Formula; System; Method; Result
TiBr4(ads) on Al3Ti(110) with Al termination and a precoverage of 17.1 Al/nm²; slab cell with a surface area of 1.4 nm²; rev-vdW-DF2; "shortest bond from adsorbate Br to surface Al 2.96 Å; longest Ti-Br bond length within the adsorbate 2.40 Å"
HBr on fluorinated α-Al2O3(0001) (5.1 terminal and 5.1 bridging F per nm²); non-dissociative adsorption, θ = 0.73 nm⁻²; r2SCAN+rVV10; "shortest bond from adsorbate Br to surface Al 2.65 Å; shortest hydrogen bond (Br-H···F, from the adsorbate's H to the acceptor) 1.62 Å; largest change in Br-H bond length on adsorption 0.038 Å"